compound	space group	theory	volume [Å³ per atom]
Li3PmSm2Te6	C2/m	r2SCAN+rVV10	29.5
La$_3$N	P6$_3$/mcm	r2SCAN+rVV10	29.9
type K Eu$_2$Si$_2$O$_7$	-	DFT-r2SCAN	12.1
K$_2$CeNpTe$_4$	P2/m	r2SCAN+rVV10	37.3